Computed values

Task: estimate the r2SCAN+rVV10 result for ordered K0.5Li0.5YSe2 (Cmcm).
Answer: shortest Li–Se bond length 2.46 Å, shortest Y–Se bond length 2.84 Å and shortest K–Se bond length 3.22 Å

Task: estimate the r2SCAN meta-GGA result for intermetallic CaPd8Cu4 (I4/mmm).
Answer: imaginary part of the interband dielectric function at 0.5 eV 64, imaginary part of the interband dielectric function at 0.75 eV 49, imaginary part of the interband dielectric function at 1 eV 32, imaginary part of the interband dielectric function at 1.25 eV 27, imaginary part of the interband dielectric function at 1.5 eV 24 and imaginary part of the interband dielectric function at 2 eV 19

Q: What does r2SCAN+rVV10 give for the potassium europium bromide K6EuBr8 (Fm-3m)?
A: The μ_Eu is 6.90 μ_B.

Task: estimate the r2SCAN+rVV10 result for ScOI (C2/m).
Answer: m*h,b 0.28 m0, effective mass of holes at 2° to the c-axis 3.6 m0 and hole effective mass at 2° from the a* axis 35 m0

Q: What does r2SCAN meta-GGA give for Li9Al4 (C2/m)?
A: The average net Bader charge per Li atom is 0.84 e and the average net Bader charge per Al atom is -1.88 e.

Q: What does HSE06 hybrid DFT give for Mn5(PO4)2(P2O7)2 (P2_1/c)?
A: The calculated E_gap is 0.0 eV.

Task: estimate the r2SCAN+rVV10 result for Pb3As2Se6 (P-3).
Answer: Pb 6s PDOS per atom integrated over occupied states 2.0, mean energy of the filled lead 6s states measured from the valence band edge -7.92 eV, Pb 6p PDOS per atom integrated over occupied states 1.6, As 4s PDOS per atom integrated over occupied states 1.8, mean energy of the filled arsenic 4s states measured from the valence band edge -11.59 eV and As 4p PDOS per atom integrated over occupied states 2.9

Q: What does r2SCAN meta-GGA give for SrSnN2 (I-42d)?
A: The band gap Eg neglecting spin-orbit coupling (r2SCAN) is 1.59 eV.

Q: What does r2SCAN+rVV10 give for the lithium thallium yttrium bromide Li2TlYBr6 (R3)?
A: The E_form is -1.7 eV atom⁻¹.

Q: What does r2SCAN meta-GGA give for intermetallic La2Y3Pd2 (C2/m)?
A: The Pd 4d PDOS per atom integrated over occupied states is 9.2 and the barycentre of the filled part of the Pd 4d band referenced to the Fermi energy is -3.53 eV.

Q: What does r2SCAN meta-GGA give for intermetallic TaCrGa (Imma)?
A: The Fermi-level DOS projected onto Ta 5d orbitals (per eV per Ta atom) is 0.83, the Fermi-level DOS projected onto Cr 3d orbitals (per eV per Cr atom) is 0.67, the Fermi-level DOS projected onto Ga 4s orbitals (per eV per Ga atom) is 0.011 and the Fermi-level DOS projected onto Ga 4p orbitals (per eV per Ga atom) is 0.13.

Q: What does r2SCAN+rVV10 give for the sodium silver strontium bromide NaAgSrBr4 (Imma)?
A: The average volume per atom is 31 Å3/atom.

Task: estimate the r2SCAN meta-GGA result for the bismuth scandium osmium oxide BiSc2OsO8 (Cmmm).
Answer: calculated E_gap 0.2 eV

Task: estimate the r2SCAN+U shifted to the HSE06 gap result for AgCo3(HPO4)2(PO4) (C2/c).
Answer: photon energy hν at the 1 per micron onset of direct absorption 4.93 eV, calculated offset of the absorption onset above the band gap 0.53 eV, photon energy hν at the 10 per micron onset of direct absorption 6.06 eV, 589 nm absorption coefficient due to k-conserving transitions 0.00 per μm and limiting efficiency of a 0.5-micrometre-thick solar cell based on the direct absorption spectrum 0.0 %

Task: estimate the r2SCAN+U result for KCrAs2O7 (P-1).
Answer: CBM effective mass 2.60 m0

Q: What does r2SCAN meta-GGA give for Cu2Sc2O5 (Pna21)?
A: The single-crystal elastic constant C44 is 64.9 GPa, the single-crystal elastic constant C55 is 83.3 GPa and the single-crystal elastic constant C66 is 40.3 GPa.

Q: What does r2SCAN meta-GGA give for intermetallic Sr3Ag3In8 (Immm)?
A: The shortest Ag–In bond length is 2.92 Å, the shortest Sr–Ag bond length is 3.38 Å and the shortest Sr–In bond length is 3.46 Å.

Q: What does r2SCAN meta-GGA give for the magnesium nickel zinc boride Mg2Ni5ZnB2 (P4/mbm)?
A: The bandwidth of hyperbolic dispersion is 0.00 eV and the ⟨ε2^inter⟩ (800–2500 nm) is 43.

Q: What does r2SCAN+rVV10 give for C5H4ClNO2 (P2_1/c)?
A: The hole effective mass along a is 1.4 m0.

Task: estimate the r2SCAN meta-GGA result for intermetallic CoCuGa2 (P4/mmm).
Answer: shortest Co–Ga bond length 2.49 Å and shortest Cu–Ga bond length 2.57 Å

Q: What does r2SCAN meta-GGA give for intermetallic ScAu8 (I4/mmm)?
A: The ħω_p is 5.19 eV, the √⟨v_F²⟩ is 6.81 ×10⁵ m/s, the product of resistivity and mean free path is 13.4 ×10⁻¹⁶ Ω m², the lowest plasma frequency ωp is 4.95 eV, the maximum plasma frequency is 5.62 eV and the product of bulk resistivity and mean free path (ρ0λ) along the optimal axis is 12.0 ×10⁻¹⁶ Ω m².

Q: What does r2SCAN meta-GGA give for intermetallic Ca3Zn3Al (Cmcm)?
A: The calculated E_gap is 0.0 eV.

Task: estimate the r2SCAN+rVV10 result for C2H14N2Nd2O16S4 (P2_1/c) (remark: 4f levels left out).
Answer: E above hull 68 meV atom⁻¹ and crystallographic density Dx 3.02 g/cc

Task: estimate the r2SCAN+rVV10 result for the manganese vanadium telluride Mn2V3Te8 (C2/m).
Answer: Mn 3d PDOS per atom integrated over occupied states 5.5, barycentre of the filled part of the Mn 3d band referenced to the Fermi energy -3.46 eV, V 3d PDOS per atom integrated over occupied states 3.8, barycentre of the filled part of the V 3d band referenced to the Fermi energy -1.54 eV, Te 5s PDOS per atom integrated over occupied states 1.8 and barycentre of the filled part of the Te 5s band referenced to the Fermi energy -11.19 eV

Q: What does r2SCAN+U give for Ge2V2O7 (C2/c)?
A: The Néel temperature is 24 K, the mean-field critical temperature is 44 K, the Curie-Weiss temperature θCW is -26 K, the bandwidth of spin-wave excitations is 13 meV, the maximum spin wave speed c_max is 4.4 km/s and the minimum magnon velocity v_min is 2.0 km/s.

Q: What does r2SCAN+rVV10 give for Ag2AuAsSe4 (I-4)?
A: The average volume per atom is 25 Å3/atom.

Q: What does HSE06 hybrid DFT give for the cesium neodymium mercury selenide CsNdHgSe3 (Cmcm) (remark: 4f levels left out)?
A: The calculated direct band gap is 2.27 eV, the calculated band gap with SOC is 2.16 eV and the calculated smallest same-k valence-to-conduction gap with SOC is 2.16 eV.

Task: estimate the r2SCAN meta-GGA result for the manganese arsenide Mn5As4 (Cmc2_1).
Answer: Mn 3d PDOS per atom integrated over occupied states 5.5, barycentre of the filled part of the Mn 3d band referenced to the Fermi energy -3.26 eV, As 4s PDOS per atom integrated over occupied states 1.7, barycentre of the filled part of the As 4s band referenced to the Fermi energy -11.40 eV, As 4p PDOS per atom integrated over occupied states 4.2 and barycentre of the filled part of the As 4p band referenced to the Fermi energy -3.46 eV

Q: What does r2SCAN meta-GGA give for the copper iron chromium sulfide CuFeCrS4 (P4_122)?
A: The shortest Cu–S bond length is 2.24 Å, the shortest Fe–S bond length is 2.31 Å and the shortest Cr–S bond length is 2.38 Å.

Task: estimate the r2SCAN+U result for MnGeTeO6 (P312).
Answer: bulk modulus K 140 GPa

Task: estimate the r2SCAN meta-GGA result for ScPt12Sn3 (P4/mmm).
Answer: unscreened free-carrier plasma energy ħω_p 2.22 eV, lowest principal unscreened plasma frequency 1.75 eV, energy of the lowest plasmon mode 19.86 eV, solar absorptance αs (opaque) 41 %, luminous transmittance of a 10 nm thick film 10 % and bandwidth of hyperbolic dispersion 0.00 eV

Q: What does r2SCAN meta-GGA give for TiTaZn (Cmme)?
A: The volume-specific absorption cross-section σ_abs/V of a small sphere in H₂O (400–700 nm) is 14 μm²/μm³ and the volume-specific absorption cross-section σ_abs/V of a small sphere in H₂O (700–1350 nm) is 5.0 μm²/μm³.